| compound | space group | method | result |
|---|---|---|---|
| rhombohedral Pd3In2S2 | R-3m | hybrid DFT (HSE06) | density of electronic states g(E) within roughly 0.2 eV on either side of the Fermi level 0.286 states/eV per atom |
| cubic NiAgTe | F-43m | WC | density of electronic states g(E) within roughly 0.2 eV on either side of the Fermi level 0.563 states/eV per atom; mean Fermi velocity ⟨vF⟩ 5.500 10⁵ m/s |